compound, symmetry, theory, remark, ΔHf [eV atom⁻¹]
Sn2SiC, P3m1, DFT (PBEsol), -, 0.42
MoRu3Co2, P-6m2, r2SCAN meta-GGA, -, 0.19
Ta8Si3C, P422, DFT (PBEsol), -, -0.43
Ca3MgPSbI2, Pm, PET-MAD-S 1.6+D3(BJ) (machine-learned potential), -, -1.49
NbTiSi4, Amm2, TM, -, -0.66
H2Cd2O3, P-3m1, r2SCAN+D3(BJ), -, -1.18
Cu2Ga2S5, P-3m1, DFT-LDA, doubtful: it includes the strain energy of another functional's geometry, -0.51
CsPbBr3, Cmcm, PET-OMat-S (machine-learned potential), -, -1.45